DFT results

crystal; symmetry; functional; result
Zn4SeS3; I-42m, #121; a calculation of effective masses (r²SCAN on HSE06's structure, without spin-orbit coupling); holes' distance to the next band at their edge 0.00 eV
AgPtPS2; Cmc21, #36; a calculation of effective masses (r²SCAN on HSE06's structure, without spin-orbit coupling); holes' distance to the next band at their edge 0.70 eV
ZnAl2GeN4; Pmn21, #31; a calculation of effective masses (r²SCAN on HSE06's structure, without spin-orbit coupling); holes' distance to the next band at their edge 0.06 eV
Sr4Ti3O10; I4/mmm; r²SCAN; "holes' distance to the next band at their edge 0.02 eV; holes' least distance to the next band, among the states near their edge 0.00 eV; distance from the holes' edge to the other spin's 0.00 eV"
silver bismuth chloride Ag3BiCl6; R-3, #148; r²SCAN; holes' distance to the next band at their edge 0.47 eV
BaCu2GeS4; P3121; a calculation of effective masses (r²SCAN on HSE06's structure, without spin-orbit coupling); holes' distance to the next band at their edge 0.05 eV
lanthanum zinc aluminum sulfide La3ZnAlS7; P63, #173; a calculation of effective masses (r²SCAN on HSE06's structure, without spin-orbit coupling); holes' distance to the next band at their edge 0.04 eV
wurtzite-stannite Cu2CdGeS4; Pmn21; a calculation of effective masses (r²SCAN on HSE06+D3's structure, without spin-orbit coupling); holes' distance to the next band at their edge 0.10 eV
Ca2InAsN4; Pmn21, #31; a calculation of effective masses (r²SCAN on HSE06's structure, without spin-orbit coupling); holes' distance to the next band at their edge 0.25 eV
Li10SiP2S12; P1; a calculation of effective masses (r²SCAN on HSE06's structure, without spin-orbit coupling); holes' distance to the next band at their edge 0.07 eV
TiGeTe4; Cmc21, #36; r²SCAN; holes' distance to the next band at their edge 0.10 eV
orthorhombic zinc germanium nitride; Pna21, #33; a calculation of effective masses (r²SCAN on HSE06's structure, without spin-orbit coupling); holes' distance to the next band at their edge 0.06 eV
MgGa2GeN4; I-42m, #121; a calculation of effective masses (r²SCAN on HSE06's structure, without spin-orbit coupling); holes' distance to the next band at their edge 0.06 eV
indium tantalum oxide InTaO3; C2/m, #12; a calculation of effective masses (r²SCAN on HSE06's structure, without spin-orbit coupling); holes' distance to the next band at their edge 0.63 eV
Bi4GeS7; C2/m, #12; r²SCAN; holes' distance to the next band at their edge 0.91 eV
RbAgBi2O4; C2/m; r²SCAN; holes' distance to the next band at their edge 1.17 eV
GaAl7N8; Cm; a calculation of effective masses (r²SCAN on HSE06's structure, without spin-orbit coupling); holes' distance to the next band at their edge 0.17 eV
Mg2GeSiN4; Pc, #7; a calculation of effective masses (r²SCAN on HSE06's structure, without spin-orbit coupling); holes' distance to the next band at their edge 0.10 eV
ZnInGaO4 (indium gallium zinc oxide); R3m, #160; r²SCAN; "holes' distance to the next band at their edge 0.00 eV; holes' least distance to the next band, among the states near their edge 0.00 eV; distance from the holes' edge to the other spin's 0.00 eV"
Sr-Ca-Sn compound SrCaSn; Pnma, #62; r²SCAN; holes' distance to the next band at their edge 0.39 eV
BaSr3O4; Pm-3m; a calculation of effective masses (r²SCAN on HSE06's structure, without spin-orbit coupling); holes' distance to the next band at their edge 0.00 eV
BiInTe; Pnma; r²SCAN; holes' distance to the next band at their edge 0.64 eV
GaAl2N3; Cm; a calculation of effective masses (r²SCAN on HSE06's structure, without spin-orbit coupling); holes' distance to the next band at their edge 0.04 eV
Zn2InPN4; Pc, #7; a calculation of effective masses (r²SCAN on HSE06's structure, without spin-orbit coupling); holes' distance to the next band at their edge 0.74 eV
Mg2SnGeN4; Pc; a calculation of effective masses (r²SCAN on HSE06's structure, without spin-orbit coupling); holes' distance to the next band at their edge 0.11 eV